When an O atom (bonded to 3 Ga; 3.42 Å from the defect) at an O vacancy (charge +2; the missing O was bonded to 3 Ga; nearest metals Ga at 1.9 Å, Ga at 2.2 Å, Ga at 2.9 Å, Ga at 3.0 Å and Ga at 3.2 Å) in Ga2O3 in the amorphous phase is calculated with DFT (r2SCAN) (remark: such values missed their lab check; a learned potential made the glass; includes a lasting rearrangement of the glass), the C_Q (e²qQ/h) of ¹⁷O is 6.06 MHz and the EFG asymmetry parameter η is 0.41. When ZnSe (F-43m) with Cu on 6.25% of the Zn sites (1.4×10²¹ cm⁻³) (periodic array of neutral dopants, at the undoped r2SCAN lattice, no spin-orbit coupling) is calculated with DFT (r2SCAN) (remark: not checked against measurements; the band is ill-defined at some k-points; the mass is rough, as the band is strongly mixed), the doped-to-undoped band velocity ratio at the Fermi surface, corrected for supercell band folding is 0.86. When C (P63/mmc) (graphitic structure, in shear on (10-10) along [-12-10], other stresses relaxed) is calculated with r2SCAN+rVV10 (remark: past the first instability in r2SCAN+rVV10), the true shear stress τ at γ = 21% is 88.9 GPa, the true shear stress τ at γ = 24.5% is 100.4 GPa, the true shear stress τ at γ = 25.4% is 102.7 GPa, the true shear stress τ at γ = 26.2% is 105.3 GPa, the true shear stress τ at γ = 28% is 109.9 GPa and the true shear stress τ at γ = 31.5% is 113.5 GPa. When a Ga dangling bond (backed by three N) with Mg in place of the Ga near the interface of Al2O3 on Al0.25Ga0.75N(0001) (0.8 Å into the Al0.25Ga0.75N from interface 1, the Ga face, (0001), of Al0.25Ga0.75N against Al2O3) is calculated with hybrid DFT (HSE06) (remark: one site in one model; a hybrid's energy for a metal is a doubtful reference; not checked against measurements), the passivation reaction energy (negative if exothermic) exchanging atoms with hcp Mg and α-Ga (Fermi level at mid-gap of Al0.25Ga0.75N) is -0.77 eV. When Si/Ti-terminated C54-TiSi2(131) with one Ti atom at 0.6 Å depth replaced by Sb (axes a < b < c, Sb relaxes off the site) is calculated with rev-vdW-DF2, the perpendicular height of antimony measured from the outermost atoms of the clean surface is 1.45 angstrom, the Sb offset from the lattice site is 2.16 angstrom, the distance from the antimony atom to its nearest silicon neighbor is 2.66 angstrom, the distance from the antimony atom to its nearest titanium neighbor is 2.89 angstrom, the QTAIM charge of Sb is -0.20 e and the maximum relaxation distance of any host atom is 0.32 angstrom. We ran DFT (PBEsol) on Al–Sc co-doped polar o-phase HfO2 (Pca2_1) with Al on 3.12% and Sc on 3.12% of cation sites, compensated by vacancies on 1.56% of O sites (stress-free, one quasi-random Hf30AlScO63 cell, single domain, axis 1 the long one and 3 along the polarization as counted from fluorite) (remark: not checked against measurements) and found that its piezoelectric tensor element e33 is -1.45 C/m², its piezoelectric tensor element e31 is -1.31 C/m², its piezoelectric tensor element e32 is -1.26 C/m², its piezoelectric tensor element e15 is -0.14 C/m² and its piezoelectric tensor element e24 is 0.63 C/m². We ran rev-vdW-DF2 on the formation of CCHCHCC* and H* from CCHCHCHC* on the Al/Co-terminated CoAl(110) slab with Al preadsorbed at an areal density of 13.2 nm⁻² (0.91 nm² cell) (remark: the surface itself rearranges) and found that its C-H bond length in the transition state (breaking bond) is 1.55 angstrom, its absolute value of the transition-state imaginary frequency, frozen slab is 774 cm^-1, its net charge on the adsorbate at the saddle point (Bader partitioning) is -3.86 e and its ΔZPE‡ (forward) is -0.20 eV. When V_O defect in amorphous Sn-Zn oxide, Sn/Zn = 1/1 (mean over 3 sites with 2 Sn + 2 Zn around the O site, Fermi level at the conduction band minimum, against ½O2) is calculated with hybrid DFT (HSE06) (remark: a learned potential made the glass; not checked against measurements), the E_f (q = +2) is 2.82 eV. We ran RPBE//rev-vdW-DF2 on the reaction SiHCl3* → SiCl3* + H* on Si-terminated Mo3Si(110) precovered with 3.7 PF3 per nm² (1.35 nm² cell) (remark: any barrier to entering the layer is left out) and found that its ETS − E(gas-phase reactant) is 1.39 eV. When interstitial C (C(i)) diffusion in Nb1 Si2 (P6_222, no. 180) (at the highest saddle for diffusion within the (001) plane, C next to 2 Si and 1 Nb) is calculated with DFT (r2SCAN), the energy ħω of the lower of the two C modes transverse to the diffusion path (frozen lattice) is 50 meV and the upper local-mode energy ħω_⊥ of carbon transverse to the path (frozen host) is 100 meV. When the complex formed by a Sn substitutional on Si and an Al substitutional on Si (Sn(Si)–Al(Si)) in alpha-quartz SiO2 (net spin 2 μB at charge +1 and 1 μB at charge 0, in a metastable form at charge 0) is calculated with DD-r2SCAN, the (+/0) donor level above the valence band is 1.88 eV and the donor ionization energy (+/0) is 8.70 eV. When the complex formed by a vacancy on the In sublattice and a Ti substitutional on In (V(In)–Ti(In)) in c-In2O3 (on the In site with 6 O neighbours at a mean 2.18 Å and the In site with 6 O neighbours at a mean 2.19 Å, net spin 1 μB at charge +1 and 0 μB at charge 0) is calculated with hybrid DFT (HSE06) (remark: one charge is never the lowest (negative U)), the (+/0) donor level above the valence band is 1.86 eV and the donor ionization energy (+/0) is 0.75 eV. We ran hybrid DFT (HSE06) on the complex formed by a Zn substitutional on Sn and a Nb substitutional on Sn (Zn(Sn)–Nb(Sn)) in cassiterite (SnO2) (in its lowest form at each charge) (remark: not checked against measurements) and found that its acceptor ionization energy (0/-) is 0.89 eV, its d(ET − EV)/dp, 0/-1 level is -3 meV/GPa and its pressure coefficient of the (0/-1) transition level relative to the conduction band, as depth below the CBM is 58 meV/GPa. When the removal of one surface atom as CoCl2(g) on Cl-covered Co(0001) at a coverage of 14.3 Cl atoms/nm², starting from the clean surface (0.63 nm² cell) is calculated with RPBE//r2SCAN+rVV10 (remark: not checked against measurements; a rebuilt layer, which a real surface needn't reach; an upper bound; its electronic state is in doubt), the energy cost of removal at the easiest site found, with any ligands abstracted from the surface is 0.28 eV. When the reaction SiH3CH3(g) → SiH3* + CH3* (dissociative adsorption; the two halves go to neighbouring atoms of two dimers in one row) at whichever two nearby dimer atoms give the lowest path (bare Ge and bare Ge) on clean Ge(001)-2×1 (2.56 nm² cell) is calculated with transition-state theory on rev-vdW-DF2//r2SCAN+rVV10 (remark: r2SCAN+rVV10 missed its lab check on barriers; a lower path may exist), the log10 of the reaction rate per free site in s⁻¹ from the gas at 1 Torr and 300 °C is -8.6, the log10 of the reaction rate per free site in s⁻¹ from the gas at 1 Torr and 400 °C is -7.2, the log10 of the reaction rate per free site in s⁻¹ from the gas at 1 Torr and 500 °C is -6.1, the log10 of the surface reaction rate constant in s⁻¹, starting from the adsorbed state, at 300 °C is -1.1, the log10 of the surface reaction rate constant in s⁻¹, starting from the adsorbed state, at 400 °C is 0.8 and the log10 of the surface reaction rate constant in s⁻¹, starting from the adsorbed state, at 500 °C is 2.2. When N at an interstitial site (N(i)) in Hf1 O4 Zr1 (Pc, no. 7) (net spin 0 μB at charge +1 and 1 μB at charge 0) is calculated with hybrid DFT (HSE06) (remark: one vibration describes it poorly; from an extrapolated curve; such values missed their lab check), the SHR in charge state 0, from the geometry of charge state +1 is 110.